First-principles data

When a Zn_{Ga} center in RbGaSi2S6 (P1) is calculated with the study of a defect (r2SCAN, against HSE06's band edges), the formation energy of the defect with the Fermi level at mid-gap, under growth conditions that favour it is -0.17 eV.